First-principles data

Crystal; Space group; Theory; Result
monoclinic Ba₂Cu₃O₆; P2/m, No. 10; r2SCAN shifted to the HSE06 gap; "index of refraction at 589 nm for light polarized 5° from the c-axis 2.19; index of refraction for b-polarized light (589 nm) 1.96; refractive index at 589 nm nearly parallel to a* 4.89"
Sc12Co5In; Immm; DFT-r2SCAN; "n(Sc 3d) per atom summed over filled states 1.9; occupied Sc 3d band center relative to the Fermi level -1.39 eV; n(Co 3d) per atom summed over filled states 8.0; occupied Co 3d band center relative to the Fermi level -1.87 eV; n(In 5s) per atom summed over filled states 1.3; occupied In 5s band center relative to the Fermi level -5.75 eV"
h-RuScSi; -; DFT-r2SCAN; "plasma frequency 2.45 eV; rms electron group velocity at EF 4.13 ×10⁵ m/s; λ × ρ0 36.4 ×10⁻¹⁶ Ω m²; plasma frequency along the direction where it is lowest 0.99 eV; maximum Drude plasma frequency 4.01 eV; best-axis ρλ 13.9 ×10⁻¹⁶ Ω m²"
tetragonal MgSc₂Y; P4/mmm, No. 123; DFT-r2SCAN; "lightness in the CIE L*a*b* color space 80; redness (a*) -1; b* 3; colour coordinate C* (CIELAB) 3"